Computed values

orthorhombic Ni2PdCo3Fe6 [Cmmm], V_Co^0 (next to 8 Fe, 3 Ni and 1 Pd), relative to the pure elements, supercell of 24 atoms by DFT-PBEsol → E_form 1.90 eV
orthorhombic Sc3LaN4 [Cmmm], V_La^0, relative to the pure elements, supercell of 32 atoms by DFT-PBE → E_form 6.19 eV
trigonal Zr2HfCN2 [P3m1], V_N^0 (next to 6 Zr), relative to the pure elements, supercell of 24 atoms by DFT-PBEsol → E_form 3.43 eV
tetragonal InScYN3 [I4mm], Sc_Y^0, relative to the pure elements, supercell of 30 atoms by DFT-PBEsol → E_form -0.37 eV
orthorhombic AlBa3As3 [Cmce], Cu_i^0, relative to the pure elements, supercell of 28 atoms by DFT-PBEsol → E_form 1.00 eV
rhombohedral NbTaLi2O6 [R3], Nb_Ta^0, relative to the pure elements, supercell of 40 atoms by WC (remark: doubtful: it includes the strain energy of another functional's geometry) → E_form 0.78 eV
trigonal Mo2SeTe3 [P3m1], Se_Mo^0 (next to 3 Se and 3 Te), relative to the pure elements, supercell of 24 atoms by SevenNet-0 (machine-learned potential) (remark: doubtful: it includes the strain energy of another functional's geometry) → E_form 3.05 eV
TaSi4C5 [P3m1], neutral C vacancy (site 1 of 5), 40-atom cell, from the pure elements by DFT-r2SCAN → E_form 0.85 eV
lonsdaleite (C) [P63/mmc], neutral H interstitial, 72-atom cell, from the pure elements by DFT-PBEsol → E_form 5.17 eV
tetragonal ZnSe [I-4m2], O_i^0, +1.2% biaxial (001) strain, 32-atom supercell, Se-rich conditions by DFT-PBEsol → E_form 0.08 eV
orthorhombic Tl2Hf3Mg3 [Amm2], Mg_Tl^0 (site 1 of 2), relative to the pure elements, supercell of 32 atoms by MACE-MPA-0 (machine-learned potential) → E_form 0.48 eV
H2NiO2 [P-3m1], neutral H vacancy, 45-atom cell, from the pure elements by r²SCAN+rVV10 → E_form 1.65 eV
rhombohedral ZnBeSe2 [R3m], H_i^0, relative to the pure elements, supercell of 28 atoms by DFT-PBE (remark: doubtful: it includes the strain energy of another functional's geometry) → E_form 2.11 eV
orthorhombic InSc6YN8 [Cmmm], V_N^0 (next to 1 In, 4 Sc and 1 Y), relative to the pure elements, supercell of 32 atoms by DFT-r2SCAN (remark: doubtful: it includes the strain energy of another functional's geometry) → E_form 3.23 eV
Mo2S2SeTe [P3m1], neutral Mo vacancy (next to 3 S and 3 Te), 24-atom cell, from the pure elements by DFT (LDA) (remark: doubtful: it includes the strain energy of another functional's geometry) → E_form 3.83 eV
trigonal AlGaInAs3 [P3m1], Ga_Al^0, relative to the pure elements, supercell of 24 atoms by AM05 (remark: doubtful: it includes the strain energy of another functional's geometry) → E_form 0.18 eV
sphene (TiCaSiO5) [C2/c], V_Ca^0, relative to the pure elements, supercell of 32 atoms by DFT-r2SCAN (remark: doubtful: it includes the strain energy of another functional's geometry) → E_form 10.59 eV
tetragonal LiOH [P4/nmm], V_Li^0, relative to the pure elements, supercell of 48 atoms by PET-OMat-S (machine-learned potential) (remark: doubtful: it includes the strain energy of another functional's geometry) → E_form 3.33 eV
trigonal In2AsSb [P3m1], V_As^0, relative to the pure elements, supercell of 36 atoms by SevenNet-0 (machine-learned potential) → E_form 1.32 eV
SnPbTe2 [P4/nmm], neutral Pb vacancy, 32-atom cell, from the pure elements by DFT-PBE (remark: doubtful: it includes the strain energy of another functional's geometry) → E_form 1.13 eV
cassiterite (SnO2), H_i^0, oxygen-rich, 24 atoms/cell by DFT-PBEsol → E_form 0.44 eV
L10 PtPd, V_Pd^0, platinum-rich, 32 atoms/cell by DFT-PBEsol → E_form 1.14 eV
rhombohedral BiRh4ZrLi2 [R-3m], Li_Rh^0 (14-fold site), relative to the pure elements, supercell of 32 atoms by DFT-PBEsol (remark: doubtful: it includes the strain energy of another functional's geometry) → E_form 0.20 eV
tetragonal NbTa2K3O9 [P4/mmm], V_O^0 (site 2 of 4), relative to the pure elements, supercell of 30 atoms by DFT-PBEsol → E_form 5.59 eV
HfSTe, V_S^0 in a sheet, relative to the pure elements, supercell of 36 atoms by RPBE (remark: doubtful: it includes the strain energy of another functional's geometry) → E_form 4.15 eV
A15 RhNb3, V_Nb^0, rhodium-rich, 32 atoms/cell by DFT-PBE → E_form 2.54 eV
trigonal InGaN2 [P3m1], H_i^0, relative to the pure elements, supercell of 36 atoms by DFT (LDA) (remark: doubtful: it includes the strain energy of another functional's geometry) → E_form 0.86 eV
rhombohedral GeSb2Se4 [R-3m], Ge_Se^0 (next to 3 Ge and 3 Se), relative to the pure elements, supercell of 28 atoms by DFT-PBEsol → E_form 0.12 eV
orthorhombic Ag2Sr [Imma], V_Sr^0, strontium-rich, 24 atoms/cell by DFT-PBEsol → E_form 2.53 eV
SnBi [Imm2], neutral Bi vacancy, under +2.4% of biaxial strain in the (100) plane, 32-atom cell, Sn-rich by DFT-PBEsol → E_form 0.77 eV
trigonal Zn2MgTe3 [P3m1], V_Zn^0 (site 1 of 2), relative to the pure elements, supercell of 24 atoms by MACE-MPA-0+D3(BJ) (machine-learned potential) → E_form 2.00 eV
monoclinic TiWHf2C4 [C2/m], Ti_Hf^0, relative to the pure elements, supercell of 32 atoms by PET-OMat-S (machine-learned potential) → E_form 0.29 eV